Task: estimate the HSEsol result for the (100) surface of CaCo2Si2 in I4/mmm (7.7 Å film) (remark: doubtful: it includes the strain energy of another functional's geometry).
Answer: surface energy γ 2.20 J m⁻²